Calculated properties

Crystal; Space group; System; Functional; Remark; Result
(10-10) surface of AlN with one NH2 group on each outermost aluminum atom and one hydrogen atom on each outermost nitrogen atom; -; "reaction N-AlCl2* + NH2 → N-AlCl(NH2)* + Cl (ligand's substitution by a radical; following N-H* + AlCl3 → N-AlCl2* + HCl; the grafted Al is bonded to one N and two NH2 of the surface), in-plane supercell area of 0.93 nm²"; r2SCAN+rVV10; so low a frequency is only rough; TS imaginary frequency (lower bound) 159 1/cm
tetragonal SrTiO3; -; Ir on the Ti site, charge -1, atom: Sr with 12 O at 2.67 to 2.86 Å and 1 Ir at 3.38 Å, 3.4 Å from the defect; r2SCAN ΔSCF; such values missed their lab check, which had only other elements; "Sr 3d core-level binding energy shift from the defect-free crystal 0.13 eV; initial-state component of the strontium 3d XPS chemical shift, referenced to the defect-free host 0.15 eV; final-state contribution to the Sr 3d core-level shift relative to the perfect crystal -0.02 eV"
Pt2Si; #139; freestanding nanowire (growth direction [001], diameter 0.77 nm), Pt12Si6 per period, 18 atoms in total; r2SCAN; magnetic here, unlike the bulk, perhaps spuriously; "mean bond-length relaxation (d_relaxed − d_ideal)/d_ideal from the ideal cut -1.9 %; maximum transverse internuclear separation d_max in the wire 6.7 angstrom"
gas-phase dissociative ionization e⁻ + Zr(NH2)(NMe2)2 → Zr(NH2)(NMe2) + NMe2⁺ (rearranged) + 2 e⁻; -; -; PBE0-D3(BJ)//ωB97X-D3(BJ); "not checked against measurements; a ground state's spin is unsure"; thermochemical threshold at 0 K 9.80 eV
Si3N4/Al0.25Ga0.75N system (polar Al0.25Ga0.75N orientations); -; "Si atom (bonded to 4 N at 1.73 to 1.80 Å; 1.8 Å from the defect's centre; 1.2 Å into the amorphous Si3N4 from the interface at the N face (000-1) of Al0.25Ga0.75N) at an N dangling bond (backed by two Ga and one Al) (charge +1; 0.6 Å into the Al0.25Ga0.75N from the interface at the N face (000-1) of Al0.25Ga0.75N) in a stack"; HSE06; "one small model of the interface; the defect has rebonded away from its first site"; IAO partial charge on Si in the ground state 1.47 e
dissociation of adsorbed BH3 into adsorbed BH2 and H on B-precovered Ir(111) (21.3 B atoms per nm²); -; in-plane cell area 1.03 nm²; RPBE//rev-vdW-DF2; "the surface itself rearranges; the layer rearranges into a higher form than its reference, and a lower one may exist; the search may have missed a lower arrangement of the layer; the clean surface's value is doubtful"; TS energy shift, covered minus clean surface, gas-referenced 0.56 eV
anatase TiO2:Zn,Ta (1 Zn and 2 Ta at Ti sites, 16-formula-unit cell); -; most stable configuration found, cell and ions fully relaxed, P-4m2 symmetry; r2SCAN+rVV10; not checked against measurements; "average bond length at the Ti sites 1.946 angstrom; minimum first-shell bond length R_min of Ti 1.850 angstrom; ECoN(Ti) 5.9; max. Ti displacement from ideal site 0.07 angstrom; average bond length at the Zn sites 2.026 angstrom; minimum first-shell bond length R_min of Zn 1.985 angstrom"
adsorbate-free monoclinic ZrO2(001) surface; -; ordered monolayer of the alcohol C12H26O (R-OH → RO* + H*, R = dodecyl, H* on a surface anion); r2SCAN+rVV10 on rev-vdW-DF2 geometries; "this kind of calculation missed its lab check; at one density or more, includes a rearrangement of the surface"; most favorable packing density by energy per molecule (2.48 or 3.73) 3.73 molecules/nm²
gas-phase reaction NiCl2 + HI → NiClI + HCl; -; -; ωB97X-D3(BJ); -; "ΔS_r(T = 298 K, P = 1 bar) 3.5 J/(mol K); ZPE correction to ΔH_rxn 2.4 kJ mol⁻¹"
α-cristobalite SiO2(101) with 4.9 single silanols per nm²; -; "reaction O-VOCl2* + H2O → O-VCl2(OH)2* (addition across a double bond; following O-H* + VOCl3 → O-VOCl2* + HCl; the grafted V is bonded to one O of the surface), 1.63 nm² cell"; r2SCAN+rVV10; not checked against measurements; "reactant adsorption energy (negative if bound) -0.75 eV; ΔE_rxn from the separated reactants to the product 0.29 eV; reaction energy for the lowest-energy site found, from separated reactants to product 0.08 eV"
amorphous oxide with a metal composition of In:Ga:Zn = 1:1:4; -; "In atom (with a share of the trapped electrons; neighbours O at 2.07, 2.12, 2.30 and 2.40 Å; nearest metal In at 2.75 Å; 2.91 Å from the defect) at interstitial H (charge -1; as a hydroxyl; nearest metals Zn at 2.5 Å, In at 2.6 Å, Zn at 2.9 Å, In at 2.9 Å and Zn at 3.4 Å)"; r2SCAN ΔSCF; "not checked against measurements; a learned potential made the glass; metals trap two of the electrons, and in HSE06 such forms are almost never as stable as charge +1; includes a lasting rearrangement of the glass; without the cell's charged background, about 0.2 eV higher per unit of positive charge"; ΔBE(In 3d) relative to the In mean in the defect-free film -0.20 eV
two-step thermal ALD of Cu on Cu(111), with a [CuI]3 dose followed by a (CH3)3CNH2 dose; -; doses: 10 Pa for 2 s then 100 Pa for 10 s, with 5 s purges; a mean-field microkinetic model on optB88-vdW//rev-vdW-DF2 (worse than guessing on published processes); "this model missed its lab check; growth may be false or begin too cold, as the functionals may put it too far downhill; unlimited, CVD-like growth from an endless supply of gas"; "net Cu gain per ALD cycle at a substrate temperature of 300 °C 0.19 atoms/nm²; net Cu gain per ALD cycle at a substrate temperature of 400 °C 4.1 atoms/nm²"